intermetallic BaAg₂InSn (space group No. 119) by HSE06 → lowest optical phonon at the zone centre (negative if imaginary) 50.23 cm⁻¹
tin iron germanide (SnFe₃Ge₂) (space group No. 191) by HSE06 → lowest optical phonon at the zone centre (negative if imaginary) 57.57 cm⁻¹